When Hf-doped GaN (P63mc, 6.25% of Ga sites substituted, 2.7×10²¹ cm⁻³) (periodic array of neutral dopants, at the undoped r2SCAN lattice, no spin-orbit coupling) is calculated with HSE06 on r2SCAN geometries (remark: not checked against measurements), the no. of mobile electrons per dopant atom is 1 and the computed undoped host band gap is 3.199 eV.
We ran HSE06 on r2SCAN geometries on Si3Ge (P-4m2) with P on 1.04% of the Si sites (3.8×10²⁰ cm⁻³) (ordered alloy, periodic array of neutral dopants, site beside 4 Si, at the undoped r2SCAN lattice, site symmetry -42m, no spin-orbit coupling) (remark: not checked against measurements; another form is close in energy, and other methods may prefer it) and found that its no. of mobile electrons per dopant atom is 1.
When Al-doped cubic ZnS (F-43m) with 6.25% of the Zn sites substituted (1.6×10²¹ cm⁻³) (periodic array of neutral dopants, at the undoped r2SCAN lattice, no spin-orbit coupling) is calculated with r²SCAN (remark: not checked against measurements), the no. of mobile electrons per dopant atom is 1.
When AlAs (F-43m) with Se replacing 3.12% of the As atoms (6.8×10²⁰ cm⁻³) (periodic array of neutral dopants, at the undoped r2SCAN lattice, no spin-orbit coupling) is calculated with TASK on r2SCAN geometries (remark: not checked against measurements), the no. of mobile electrons per dopant atom is 1.
When Zn2SnO4 (P4122) doped with 1.5×10^21 cm^-3 Cl on O sites (3.12% substitution) (periodic array of neutral dopants, site beside 3 Zn and 1 Sn, at the undoped r2SCAN lattice, site symmetry 1, no spin-orbit coupling) is calculated with TASK on r2SCAN geometries (remark: not checked against measurements), the no. of mobile electrons per dopant atom is 1.
We ran TASK on r2SCAN geometries on heavily doped InGaZnO4 (R3m) in which 1.4×10²¹ lanthanum atoms per cm³ replace 11.1% of the zinc atoms (crystal with Ga and Zn in separate layers, periodic array of neutral dopants, at the undoped r2SCAN lattice, no spin-orbit coupling) (remark: not checked against measurements) and found that its no. of mobile electrons per dopant atom is 1.
When γ-polytype InSe (R3m) where Cl occupies 3.12% of the Se sites, dopant density 5.3 × 10²⁰ cm⁻³ (bulk layered crystal, periodic array of neutral dopants, site beside 3 In (in its layer's upper half, along z), at the undoped r2SCAN+rVV10 lattice, no spin-orbit coupling) is calculated with r2SCAN on r2SCAN+rVV10 geometries (remark: not checked against measurements), the no. of mobile electrons per dopant atom is 1.
We ran HSE06 on r2SCAN geometries on In2O3 (Ia-3) with Br on 2.08% of the O sites (9.5×10²⁰ cm⁻³) (periodic array of neutral dopants, at the undoped r2SCAN lattice, no spin-orbit coupling) (remark: not checked against measurements) and found that its no. of mobile electrons per dopant atom is 1 and its computed undoped host band gap is 2.587 eV.